Calculated properties

IrRuSrSe6 (No. 149) was studied in DFT-r2SCAN, where its volume equals 23.4 Å³/atom. GeSiC2 (No. 160) (at a pressure of 5 GPa) was studied in DFT-r2SCAN, where its volume equals 11.3 Å³/atom. Within DFT-r2SCAN, ZnHg3Se4 (No. 160) ((11-20) in-plane biaxial strain of +1%) is found to have a volume of 28.0 Å³/atom. Within PET-OMat-S (machine-learned potential), MgZn5Te6 (P3m1) (+0.8% biaxial strain in the (10-10) plane) is found to have a volume of 30.7 Å³/atom. YZnPtGe2 (F222) was studied in PET-OMat-S (machine-learned potential), where its volume equals 18.4 Å³/atom. InGaSSe (No. 160) was studied in optB88-vdW, where its volume equals 23.7 Å³/atom. SnCdCu2S2Se2 (No. 42) was studied in DFT-r2SCAN, where its volume equals 22.8 Å³/atom. Within DFT (LDA), tantalum monosulfide (No. 194) is found to have a volume of 14.7 Å³/atom. Within DFT-HSE06, Ta2V3Ni (R-3m) is found to have a volume of 14.2 Å³/atom. Within rev-vdW-DF2, SnRh3Sr2 (No. 166) is found to have a volume of 20.5 Å³/atom. TaLi3Te4 (No. 215) was studied in rSCAN, where its volume equals 36.9 Å³/atom. ZnHg3Te4 (No. 38) (at a pressure of 2 GPa) was studied in DFT-HSE06, where its volume equals 32.3 Å³/atom.